Simulation summary

* Ag1 Al1 Ga1 Li1 S5 Zn1 (P21), P atom occupying a S lattice site (P(S)): the study of a defect (r2SCAN, against HSE06's band edges, with one trapped carrier's self-interaction removed) defect formation energy E_f (EF at midgap, most favorable chemical potentials) 0.86 eV
* L12 HfPt3 (Pm-3m): r2SCAN formation energy from the elements -1.16 eV per atom [experiment: HfPt3 (P63/mmc): formation enthalpy = -513 kJ/mol, or -1.33 eV/atom (298 K)]
* Co1 Eu1 P1 (P63/mmc): r2SCAN formation energy from the elements -0.86 eV per atom
* Ge12 Sb1 (C2/m), (001) surface plane: r2SCAN+rVV10 E_vac − E_VBM 4.67 eV
* disodium disilicate (P2/c): a learned potential, on slabs that it relaxed and DFT didn't ⟨γ⟩_Wulff (MLIP-relaxed slabs, not DFT-relaxed) 0.47 J m⁻², Wulff area fraction of the main facet family from slabs relaxed with a machine-learning potential but not with DFT 42 %, flatness of the Wulff construction from slabs optimized with a machine-learned interatomic potential and not with DFT 1.07, elongation of the equilibrium crystal shape from slabs relaxed with a machine-learned potential rather than DFT 3.47, Wulff shape sphericity (MLIP-relaxed slabs, no DFT relaxation) 0.72
* Ba1 Hf1 La1 N2 O4 Ta1 (Cmc21): r2SCAN+rVV10 volumetric mass density 8.31 g/cm3, energy above the convex hull of competing phases 137 meV atom⁻¹, energy of cohesion 7.13 eV per atom
* Cu2PtI5 (I4/m): r2SCAN volumetric mass density 6.82 g/cm3, energy above the convex hull of competing phases 75 meV atom⁻¹, energy of cohesion 2.62 eV per atom, electronic DOS g(EF) 0.10 per eV per atom
* Ba7 Bi3 K1 Te3 (R3), (01-12) surface plane: r2SCAN+rVV10 (remark: perhaps lowered by a distortion) surface formation energy 0.56 J m⁻²